Simulation summary

Compound & Symmetry & System & Method & Result \\
\hline
tetragonal Ti$_{5}$Ru$_{4}$Pd & P4/mmm, No. 123 & neutral titanium vacancy (V$_\text{Ti}$) (site 2 of 3), 40-atom cell, chemical potentials of the pure elements & MACE-MPA-0 (machine-learned potential) & formation energy E$_{f}$ 3.22 eV \\
WAlO4 & Cmmm & - & rMS-RPBEl & computed energy gap 0.00 eV \\